DFT results

Ga5P3Te3 [Pmm2], (010) face; r²SCAN; work function Φ 4.54 eV
SrGe2 (strontium digermanide) [I41/amd], (112) face; r²SCAN; work function Φ 3.57 eV